Within HSE06 hybrid DFT, YPTe (Pnma) is found to have a calculated energy gap of 0.5 eV.
MgNa<sub>4</sub>F<sub>6</sub> (R-3c, rhombohedral) was studied in r2SCAN meta-GGA, where its electron effective mass equals 0.58 m_0.
Within r2SCAN meta-GGA, Zn<sub>3</sub>La<sub>4</sub>Si (P4/mmm, tetragonal) (remark: metallic, and in good metals electrons carry most of the heat) is found to have a bulk/shear modulus ratio of 2.77, a speed of longitudinal sound waves of 3.48 km/s, a v<sub>t</sub> of 1.72 km/s, an average elastic wave velocity v<sub>m</sub> of 1.93 km/s, a Debye temp. of 193 K and a theoretical minimum κ<sub>L</sub> of 0.43 W/(m K).
Within r2SCAN+rVV10, C<sub>6</sub>H<sub>7</sub>BrO<sub>4</sub> (P2<sub>1</sub>, monoclinic) is found to have an electron m* (∥ b) of 5.5 m_0 and an electron effective mass along a direction 3° from [101] of 19 m_0.
Mo<sub>2</sub>NCl<sub>7</sub> (P-1, triclinic) was studied in r2SCAN+U+rVV10 shifted to the HSE06 gap, where its 589 nm refractive index along an indicatrix axis inclined at 35° to b equals 2.21, its refractive index (589 nm, 43° from c) equals 2.37 and its RI at 589 nm (vibration direction 34° from a) equals 2.42.
Cu2O(AsO4) (Pnnm) was studied in r2SCAN meta-GGA, where its largest spin magnetic moment in an atom-centered sphere equals 0.70 μB, its average spin splitting in the highest 1 eV of occupied states equals 0.016 eV, its average spin splitting in the lowest 1 eV of unoccupied states equals 0.011 eV, its maximum current spin polarization equals 12 % and its min E(other magnetic orders) − min E(altermagnetic orders) equals 3.4 meV per magnetic atom.
Within r2SCAN meta-GGA, Ag2HfF6 (P-62m) is found to have a bulk modulus B of 89 GPa.
AuPd<sub>2</sub>Sc<sub>2</sub> (P4/mbm, tetragonal) was studied in r2SCAN meta-GGA, where its avg. Bader vol. (Sc) equals 10.7 Å³, its avg. Bader vol. (Pd) equals 21.9 Å³ and its avg. Bader vol. (Au) equals 25.4 Å³.